When CaSnO3 (R-3) (carriers: electrons) is calculated with PBEsol, with HSE06's band energies, the electrons' density-of-states mass on HSE06's bands is 0.39 mₑ.